Relaxed structures from a DFT study of Se on N's site at the threading edge (a-type) dislocation in GaN (P63mc)

They can include metastable forms and reference structures, such as a clean host or a free molecule. Learned potentials proposed many of the starting structures, and made any amorphous part.

The defect in the dipole's cell (Ga340N339Se, charge +1), relaxed in r2SCAN:
680
Lattice="27.1054 0 -0.0001 1.511 27.6512 -0.0001 0 0 10.3674" pbc="T T T"
Ga 16.196 1.619 -0.001
Ga 22.857 1.607 -0.001
Ga 12.831 1.78 0.001
Ga 26.241 1.759 0
Ga 2.544 1.945 0.001
Ga 9.432 1.956 0.001
Ga 4.116 4.739 0.001
Ga 7.867 4.756 0.001
Ga 17.976 9.807 0
Ga 21.074 9.774 0
Ga 14.914 9.941 0.001
Ga 24.163 9.851 0
Ga 27.191 10.043 0
Ga 11.897 10.126 0.002
Ga 19.521 12.543 0.001
Ga 22.579 12.565 0.001
Ga 16.501 12.69 0.001
Ga 25.585 12.763 -0.001
Ga 13.506 12.886 0.003
Ga 1.439 13.052 -0.001
Ga 10.528 13.113 0.003
Ga 4.446 13.253 0.001
Ga 7.512 13.275 0.002
Ga 18.058 15.42 0
Ga 24.017 15.464 -0.001
Ga 15.088 15.658 0.003
Ga 12.09 15.842 0.01
Ga 26.974 15.764 0.001
Ga 2.886 15.965 0.004
Ga 5.958 16.034 0.009
Ga 9.047 15.996 0.008
Ga 16.746 18.415 0.007
Ga 25.322 18.477 0.005
Ga 13.717 18.597 0.008
Ga 1.259 18.68 0.006
Ga 10.634 18.697 0.027
Ga 4.362 18.786 0.007
Ga 7.496 18.767 0.026
Ga 18.867 21.114 0.004
Ga 23.205 21.135 0.001
Ga 15.604 21.288 0.005
Ga 26.485 21.334 0.001
Ga 2.628 21.49 0.006
Ga 12.393 21.461 0.023
Ga 5.841 21.573 0.024
Ga 21.036 23.704 0.007
Ga 17.541 23.901 0.007
Ga 24.539 23.918 0.006
Ga 14.165 24.086 0.004
Ga 27.934 24.105 0.003
Ga 4.177 24.253 0.003
Ga 7.467 24.319 0.02
Ga 10.85 24.26 0.019
Ga 19.352 26.499 0
Ga 22.719 26.5 0
Ga 15.953 26.67 0.003
Ga 26.133 26.67 0.003
Ga 2.43 26.85 0.002
Ga 12.571 26.858 0.006
Ga 5.819 27.014 0.004
Ga 9.176 27.009 0.002
N 17.978 9.817 1.945
N 21.077 9.78 1.943
N 24.169 9.859 1.943
N 14.907 9.953 1.947
N 11.878 10.143 1.946
N 27.209 10.053 1.942
N 3.034 10.372 1.923
N 8.942 10.414 1.925
N 5.987 10.646 1.9
N 19.527 12.561 1.936
N 22.572 12.582 1.935
N 16.504 12.704 1.942
N 25.58 12.775 1.938
N 13.51 12.91 1.946
N 1.433 13.065 1.937
N 10.533 13.13 1.941
N 4.435 13.286 1.931
N 7.525 13.308 1.933
N 21.037 15.294 1.919
N 18.049 15.429 1.932
N 24.021 15.472 1.93
N 15.086 15.683 1.946
N 26.971 15.782 1.941
N 12.091 15.869 1.949
N 2.882 15.987 1.942
N 9.057 16.024 1.947
N 5.965 16.058 1.946
N 19.574 18.111 1.91
N 22.488 18.127 1.909
N 16.697 18.442 1.943
N 25.362 18.499 1.939
N 13.689 18.62 1.949
N 1.281 18.695 1.945
N 18.596 21.158 1.931
N 23.464 21.178 1.929
N 26.572 21.344 1.95
N 9.115 21.538 1.947
N 19.523 1.535 1.963
N 16.196 1.592 1.965
N 22.856 1.577 1.964
N 26.246 1.729 1.964
N 12.825 1.752 1.965
N 2.554 1.915 1.967
N 9.424 1.928 1.968
N 5.993 2.091 1.974
N 17.884 4.281 1.958
N 21.165 4.267 1.958
N 24.47 4.337 1.959
N 14.59 4.375 1.96
N 0.726 4.497 1.962
N 11.245 4.536 1.964
N 4.166 4.707 1.972
N 7.818 4.726 1.973
N 19.525 7.011 1.952
N 22.733 7.032 1.952
N 16.325 7.076 1.953
N 25.953 7.145 1.953
N 13.122 7.213 1.955
N 2.091 7.359 1.951
N 9.892 7.411 1.953
N 5.21 7.793 1.951
N 6.779 7.804 1.951
N 10.626 18.726 1.953
N 4.378 18.799 1.95
N 7.505 18.79 1.953
N 15.506 21.302 1.954
N 2.664 21.485 1.957
N 12.349 21.459 1.957
N 5.866 21.563 1.959
N 21.032 23.642 1.982
N 17.52 23.889 1.971
N 24.554 23.903 1.969
N 14.146 24.067 1.966
N 27.949 24.084 1.963
N 4.19 24.228 1.965
N 10.835 24.23 1.963
N 7.482 24.288 1.963
N 19.354 26.465 1.971
N 22.714 26.464 1.97
N 15.947 26.642 1.967
N 26.137 26.639 1.966
N 2.437 26.818 1.965
N 12.564 26.825 1.968
N 5.823 26.978 1.97
N 9.18 26.972 1.969
Ga 19.921 19.934 2.495
Ga 22.145 19.95 2.494
Ga 7.461 20.628 2.52
Ga 10.735 20.563 2.519
Ga 9.146 23.423 2.516
Ga 17.854 0.679 2.591
Ga 21.192 0.677 2.591
Ga 14.479 0.834 2.593
Ga 24.581 0.828 2.593
Ga 0.881 1.007 2.594
Ga 11.093 1.018 2.594
Ga 4.301 1.186 2.591
Ga 7.681 1.185 2.591
Ga 16.221 3.443 2.591
Ga 19.522 3.384 2.591
Ga 22.829 3.426 2.591
Ga 12.887 3.596 2.592
Ga 26.181 3.569 2.592
Ga 2.476 3.757 2.596
Ga 9.501 3.775 2.596
Ga 5.993 3.974 2.597
Ga 17.911 6.125 2.591
Ga 21.135 6.109 2.591
Ga 14.689 6.22 2.591
Ga 24.372 6.178 2.59
Ga 0.525 6.334 2.59
Ga 11.451 6.379 2.591
Ga 3.815 6.532 2.591
Ga 8.175 6.554 2.593
Ga 19.521 8.849 2.593
Ga 16.404 8.916 2.595
Ga 22.649 8.869 2.593
Ga 25.755 8.981 2.594
Ga 13.325 9.055 2.596
Ga 1.697 9.184 2.596
Ga 10.292 9.243 2.597
Ga 4.609 9.549 2.589
Ga 7.377 9.566 2.589
Ga 17.982 11.647 2.594
Ga 21.058 11.607 2.592
Ga 24.129 11.689 2.592
Ga 14.949 11.794 2.594
Ga 27.148 11.893 2.591
Ga 11.948 11.991 2.594
Ga 3.002 12.19 2.592
Ga 8.972 12.232 2.594
Ga 5.985 12.399 2.593
Ga 19.515 14.376 2.59
Ga 22.574 14.397 2.589
Ga 16.505 14.534 2.592
Ga 25.579 14.603 2.59
Ga 13.533 14.753 2.594
Ga 1.431 14.893 2.592
Ga 10.531 14.957 2.597
Ga 4.437 15.085 2.596
Ga 7.504 15.107 2.598
Ga 21.038 17.089 2.575
Ga 18.063 17.245 2.588
Ga 24.013 17.287 2.586
Ga 15.141 17.526 2.594
Ga 26.931 17.615 2.593
Ga 12.132 17.699 2.601
Ga 2.85 17.806 2.595
Ga 9.052 17.838 2.609
Ga 5.935 17.871 2.602
Ga 16.999 20.261 2.589
Ga 25.075 20.312 2.588
Ga 13.886 20.447 2.594
Ga 28.207 20.516 2.589
Ga 4.281 20.622 2.597
Ga 19.169 22.916 2.594
Ga 22.904 22.932 2.593
Ga 15.777 23.124 2.588
Ga 26.308 23.158 2.587
Ga 2.548 23.316 2.591
Ga 12.452 23.289 2.601
Ga 5.847 23.395 2.603
Ga 21.034 25.549 2.59
Ga 17.607 25.724 2.592
Ga 24.469 25.734 2.592
Ga 14.217 25.905 2.593
Ga 27.877 25.916 2.593
Ga 4.157 26.072 2.593
Ga 7.497 26.136 2.596
Ga 10.847 26.077 2.596
N 17.914 6.128 4.544
N 21.128 6.115 4.544
N 14.713 6.22 4.543
N 24.347 6.183 4.542
N 0.444 6.325 4.539
N 11.536 6.366 4.541
N 3.559 6.491 4.52
N 8.438 6.511 4.521
N 19.517 8.843 4.537
N 16.405 8.906 4.537
N 22.643 8.863 4.536
N 13.342 9.041 4.537
N 25.739 8.969 4.534
N 1.659 9.165 4.53
N 10.333 9.221 4.533
N 4.537 9.536 4.501
N 7.452 9.552 4.502
N 17.971 11.631 4.532
N 21.057 11.594 4.53
N 24.139 11.673 4.53
N 14.942 11.779 4.535
N 27.155 11.879 4.531
N 11.943 11.974 4.537
N 2.999 12.187 4.522
N 8.979 12.23 4.526
N 5.987 12.367 4.513
N 19.502 14.348 4.521
N 22.588 14.369 4.52
N 16.498 14.524 4.531
N 25.588 14.594 4.528
N 13.524 14.738 4.537
N 1.439 14.884 4.531
N 10.523 14.953 4.538
N 4.445 15.073 4.529
N 7.5 15.099 4.533
N 21.04 17.013 4.491
N 18.088 17.243 4.516
N 23.991 17.286 4.515
N 15.156 17.513 4.539
N 26.916 17.607 4.535
N 12.131 17.697 4.546
N 2.848 17.8 4.538
N 5.937 17.874 4.544
N 20.25 19.857 4.543
N 21.817 19.868 4.542
N 17.146 20.249 4.545
N 24.929 20.303 4.544
N 28.166 20.518 4.546
N 7.461 20.631 4.474
N 10.746 20.564 4.474
N 9.146 23.435 4.476
N 17.849 0.7 4.558
N 21.196 0.701 4.558
N 14.476 0.854 4.556
N 24.582 0.854 4.556
N 0.882 1.032 4.558
N 11.092 1.039 4.557
N 4.307 1.215 4.561
N 7.676 1.214 4.562
N 19.521 3.399 4.551
N 22.828 3.444 4.551
N 16.22 3.457 4.552
N 12.894 3.609 4.552
N 26.174 3.587 4.552
N 2.465 3.771 4.559
N 9.515 3.785 4.56
N 5.994 4.031 4.572
N 9.049 17.848 4.556
N 13.922 20.446 4.553
N 4.278 20.628 4.551
N 19.213 22.941 4.565
N 22.858 22.96 4.565
N 15.789 23.132 4.559
N 26.292 23.171 4.556
N 2.549 23.332 4.555
N 12.44 23.294 4.568
N 5.862 23.401 4.567
N 21.034 25.581 4.566
N 17.609 25.743 4.56
N 24.465 25.758 4.559
N 14.213 25.921 4.558
N 27.878 25.941 4.557
N 4.165 26.093 4.558
N 7.501 26.149 4.559
N 10.839 26.093 4.561
Ga 9.12 21.543 4.777
Ga 4.883 7.712 5.085
Ga 7.109 7.727 5.086
Ga 16.195 1.618 5.182
Ga 19.523 1.558 5.182
Ga 22.858 1.607 5.182
Ga 12.83 1.779 5.183
Ga 26.241 1.758 5.183
Ga 2.545 1.944 5.183
Ga 9.432 1.956 5.183
Ga 5.991 2.132 5.18
Ga 17.885 4.296 5.181
Ga 21.162 4.284 5.18
Ga 14.598 4.391 5.179
Ga 24.462 4.357 5.179
Ga 0.704 4.513 5.177
Ga 11.267 4.549 5.177
Ga 4.116 4.738 5.184
Ga 7.867 4.756 5.184
Ga 19.524 7.015 5.181
Ga 22.719 7.037 5.18
Ga 16.337 7.077 5.18
Ga 25.907 7.147 5.178
Ga 13.169 7.211 5.178
Ga 1.942 7.351 5.179
Ga 10.043 7.4 5.18
Ga 17.976 9.807 5.184
Ga 21.074 9.774 5.183
Ga 14.913 9.941 5.184
Ga 24.163 9.851 5.184
Ga 27.192 10.043 5.183
Ga 11.896 10.126 5.185
Ga 3.009 10.37 5.178
Ga 8.968 10.41 5.18
Ga 5.988 10.569 5.168
Ga 19.521 12.543 5.185
Ga 22.579 12.565 5.184
Ga 16.5 12.69 5.184
Ga 25.585 12.763 5.182
Ga 13.506 12.887 5.184
Ga 1.439 13.052 5.182
Ga 10.527 13.114 5.186
Ga 4.446 13.255 5.183
Ga 7.513 13.277 5.185
Ga 21.04 15.257 5.182
Ga 18.058 15.42 5.183
Ga 24.017 15.465 5.182
Ga 15.087 15.658 5.186
Ga 12.088 15.845 5.185
Ga 26.974 15.764 5.184
Ga 2.887 15.965 5.187
Ga 5.96 16.037 5.184
Ga 9.047 16.002 5.194
Ga 19.652 18.093 5.18
Ga 22.417 18.11 5.18
Ga 16.745 18.415 5.189
Ga 25.322 18.477 5.188
Ga 13.717 18.597 5.191
Ga 1.259 18.681 5.188
Ga 10.638 18.735 5.179
Ga 4.362 18.787 5.19
Ga 7.493 18.805 5.18
Ga 18.865 21.114 5.185
Ga 23.205 21.135 5.184
Ga 15.6 21.289 5.18
Ga 26.486 21.334 5.183
Ga 12.36 21.443 5.173
Ga 2.632 21.49 5.181
Ga 5.873 21.553 5.174
Ga 21.036 23.704 5.19
Ga 17.539 23.901 5.19
Ga 24.539 23.918 5.189
Ga 14.159 24.083 5.189
Ga 27.936 24.105 5.186
Ga 10.814 24.247 5.174
Ga 4.183 24.25 5.189
Ga 7.502 24.304 5.174
Ga 19.352 26.499 5.183
Ga 22.719 26.5 5.183
Ga 15.952 26.668 5.186
Ga 26.133 26.67 5.186
Ga 2.432 26.848 5.185
Ga 12.57 26.855 5.181
Ga 5.821 27.01 5.18
Ga 9.176 27.01 5.184
N 19.523 1.535 7.147
N 16.198 1.593 7.148
N 22.856 1.578 7.148
N 26.245 1.73 7.147
N 12.832 1.761 7.147
N 2.547 1.923 7.15
N 17.884 4.282 7.142
N 21.165 4.267 7.142
N 24.47 4.338 7.143
N 14.593 4.378 7.144
N 0.724 4.499 7.146
N 11.246 4.538 7.147
N 19.525 7.011 7.136
N 22.733 7.032 7.135
N 16.326 7.076 7.137
N 25.952 7.146 7.136
N 13.122 7.213 7.139
N 2.09 7.359 7.135
N 9.892 7.411 7.137
N 5.21 7.793 7.134
N 6.779 7.803 7.135
N 17.978 9.816 7.128
N 21.078 9.78 7.127
N 24.169 9.859 7.126
N 14.908 9.951 7.13
N 11.878 10.141 7.13
N 27.209 10.052 7.125
N 3.033 10.369 7.107
N 8.942 10.412 7.109
N 5.987 10.644 7.084
N 19.527 12.561 7.119
N 22.572 12.582 7.118
N 16.505 12.703 7.125
N 25.579 12.774 7.121
N 13.512 12.902 7.129
N 1.432 13.063 7.12
N 10.532 13.126 7.125
N 4.431 13.276 7.113
N 7.526 13.304 7.116
N 21.038 15.294 7.102
N 18.05 15.428 7.115
N 24.021 15.471 7.113
N 15.088 15.679 7.13
N 12.098 15.84 7.125
N 26.969 15.781 7.124
N 2.879 15.982 7.125
N 5.955 16.027 7.122
N 9.057 16.022 7.132
N 19.577 18.11 7.093
N 22.489 18.126 7.092
N 16.702 18.442 7.126
N 25.36 18.499 7.123
N 13.699 18.614 7.137
N 1.275 18.695 7.129
N 10.664 18.689 7.134
N 4.366 18.792 7.136
N 7.466 18.756 7.135
N 18.608 21.16 7.113
N 23.462 21.179 7.112
N 15.538 21.307 7.13
N 26.563 21.345 7.132
N 12.4 21.441 7.138
N 2.634 21.491 7.133
N 5.813 21.549 7.139
Se 9.116 21.54 7.115
N 27.945 24.087 7.146
N 4.188 24.23 7.149
N 7.474 24.343 7.148
N 10.843 24.285 7.148
N 26.135 26.641 7.15
N 2.433 26.82 7.148
N 12.585 26.848 7.145
N 5.802 27.001 7.147
N 9.427 1.933 7.152
N 5.99 2.096 7.158
N 4.164 4.709 7.155
N 7.818 4.728 7.156
N 21.034 23.644 7.166
N 17.524 23.891 7.154
N 24.552 23.904 7.153
N 14.148 24.069 7.15
N 19.355 26.466 7.154
N 22.714 26.465 7.154
N 15.95 26.644 7.15
N 9.18 26.987 7.155
Ga 19.926 19.933 7.679
Ga 22.147 19.949 7.678
Ga 17.855 0.68 7.775
Ga 21.192 0.677 7.775
Ga 14.481 0.836 7.776
Ga 24.58 0.829 7.776
Ga 0.879 1.009 7.777
Ga 11.104 1.035 7.778
Ga 4.291 1.202 7.776
Ga 7.681 1.199 7.776
Ga 16.222 3.444 7.775
Ga 19.522 3.385 7.775
Ga 22.829 3.426 7.774
Ga 12.891 3.601 7.776
Ga 26.18 3.57 7.775
Ga 2.473 3.763 7.78
Ga 9.502 3.779 7.78
Ga 5.992 3.978 7.781
Ga 17.911 6.125 7.775
Ga 21.135 6.109 7.775
Ga 14.69 6.221 7.775
Ga 24.371 6.179 7.774
Ga 0.523 6.335 7.774
Ga 11.452 6.38 7.775
Ga 3.814 6.533 7.775
Ga 8.175 6.554 7.777
Ga 19.521 8.849 7.777
Ga 16.405 8.915 7.778
Ga 22.649 8.869 7.777
Ga 25.754 8.981 7.778
Ga 13.326 9.055 7.779
Ga 1.696 9.183 7.78
Ga 10.292 9.242 7.781
Ga 4.608 9.548 7.773
Ga 7.376 9.564 7.773
Ga 17.983 11.646 7.777
Ga 21.058 11.607 7.776
Ga 24.129 11.689 7.776
Ga 14.951 11.79 7.778
Ga 27.147 11.892 7.775
Ga 11.948 11.988 7.778
Ga 2.999 12.185 7.776
Ga 8.972 12.228 7.778
Ga 5.984 12.396 7.776
Ga 19.516 14.375 7.774
Ga 22.574 14.396 7.773
Ga 16.508 14.532 7.776
Ga 25.578 14.602 7.774
Ga 13.54 14.739 7.779
Ga 1.427 14.89 7.776
Ga 10.53 14.95 7.78
Ga 4.427 15.07 7.781
Ga 7.504 15.101 7.782
Ga 21.04 17.089 7.758
Ga 18.067 17.243 7.771
Ga 24.012 17.285 7.77
Ga 15.152 17.519 7.779
Ga 12.159 17.646 7.779
Ga 26.927 17.614 7.777
Ga 2.839 17.799 7.781
Ga 5.904 17.82 7.779
Ga 9.052 17.838 7.784
Ga 17.018 20.26 7.774
Ga 25.071 20.312 7.772
Ga 13.947 20.443 7.772
Ga 28.19 20.515 7.774
Ga 4.221 20.619 7.775
Ga 19.173 22.917 7.778
Ga 22.903 22.933 7.777
Ga 15.784 23.128 7.772
Ga 26.306 23.16 7.771
Ga 2.543 23.319 7.775
Ga 12.453 23.29 7.778
Ga 5.846 23.397 7.779
Ga 21.035 25.55 7.773
Ga 17.61 25.726 7.776
Ga 24.468 25.735 7.776
Ga 14.223 25.909 7.777
Ga 27.875 25.919 7.776
Ga 4.151 26.076 7.777
Ga 10.88 26.132 7.774
Ga 7.467 26.191 7.774
Ga 10.991 20.405 7.895
Ga 7.201 20.482 7.897
Ga 9.149 23.726 7.892
N 17.849 0.701 9.742
N 21.196 0.701 9.742
N 14.477 0.855 9.74
N 24.582 0.854 9.739
N 0.881 1.033 9.741
N 11.094 1.041 9.742
N 4.306 1.217 9.746
N 7.676 1.215 9.747
N 19.521 3.399 9.735
N 22.828 3.444 9.735
N 16.221 3.458 9.736
N 12.894 3.61 9.737
N 26.173 3.587 9.736
N 2.464 3.772 9.744
N 9.515 3.785 9.744
N 17.914 6.129 9.728
N 21.128 6.115 9.727
N 14.713 6.22 9.727
N 24.347 6.183 9.726
N 0.444 6.325 9.723
N 11.536 6.366 9.725
N 3.559 6.491 9.704
N 8.438 6.511 9.705
N 19.517 8.843 9.721
N 16.406 8.906 9.721
N 22.643 8.863 9.72
N 13.343 9.041 9.721
N 25.739 8.969 9.718
N 1.659 9.164 9.714
N 10.333 9.221 9.717
N 4.537 9.535 9.685
N 7.452 9.552 9.686
N 17.971 11.631 9.716
N 21.057 11.594 9.714
N 24.139 11.673 9.714
N 14.942 11.778 9.72
N 27.155 11.879 9.715
N 11.944 11.973 9.721
N 2.999 12.186 9.707
N 8.978 12.229 9.71
N 5.987 12.366 9.696
N 19.502 14.348 9.704
N 22.588 14.369 9.704
N 16.498 14.524 9.714
N 25.588 14.594 9.711
N 13.525 14.736 9.723
N 1.439 14.884 9.715
N 10.525 14.951 9.722
N 4.444 15.071 9.714
N 7.497 15.096 9.717
N 21.04 17.013 9.675
N 18.089 17.243 9.7
N 23.991 17.286 9.698
N 15.158 17.512 9.724
N 26.916 17.607 9.719
N 12.135 17.69 9.725
N 2.847 17.799 9.723
N 9.049 17.84 9.724
N 5.934 17.867 9.723
N 20.251 19.857 9.728
N 21.817 19.868 9.728
N 17.149 20.249 9.731
N 24.928 20.303 9.728
N 13.93 20.446 9.733
N 28.164 20.517 9.732
N 4.27 20.628 9.731
N 19.214 22.941 9.75
N 22.858 22.96 9.748
N 15.793 23.131 9.743
N 26.291 23.171 9.74
N 2.546 23.331 9.739
N 12.449 23.296 9.738
N 5.853 23.404 9.736
N 17.61 25.743 9.744
N 24.465 25.758 9.743
N 14.215 25.924 9.743
N 27.877 25.942 9.741
N 4.163 26.097 9.743
N 10.844 26.098 9.74
N 7.497 26.155 9.739
N 5.994 4.032 9.757
N 7.458 20.63 9.795
N 10.749 20.562 9.795
N 9.146 23.436 9.799
N 21.034 25.581 9.75
Ga 4.883 7.712 10.27
Ga 7.109 7.727 10.271
Ga 9.119 21.543 10.342
Ga 19.523 1.558 10.366
Ga 5.992 2.132 10.365
Ga 17.885 4.296 10.364
Ga 21.162 4.284 10.364
Ga 14.599 4.391 10.364
Ga 24.462 4.357 10.363
Ga 0.704 4.513 10.362
Ga 11.267 4.549 10.361
Ga 19.524 7.016 10.365
Ga 22.719 7.037 10.364
Ga 16.338 7.077 10.364
Ga 25.907 7.148 10.362
Ga 13.169 7.21 10.363
Ga 1.942 7.351 10.363
Ga 10.043 7.4 10.364
Ga 3.009 10.369 10.363
Ga 8.968 10.409 10.364
Ga 5.988 10.568 10.351
Ga 21.04 15.257 10.366
Ga 19.653 18.093 10.365
Ga 22.417 18.11 10.365
